HSE06 predicts that BiAg₃ (space group Pmmn) has an electronic density of states near the Fermi level (within about 0.4 eV) of 0.237 states/eV per atom and a Γ-point frequency of the computational cell's topmost phonon branch of 125.3 1/cm.
PET-MAD-S 1.6 (machine-learned potential) gives AlB₂PAs₂ (space group Imm2) a B0 of 104 GPa.
r2SCAN predicts that Ga₃ZnGe₄ (space group Imm2) has an electronic density of states near the Fermi level (within about 0.2 eV) of 0.370 states/eV per atom.
PBEsol gives AlAgO₂ (space group Pna2₁) (uniaxial strain ε = +1.5% along [001]) (remark: doubtful) an ε(0) of 10.0.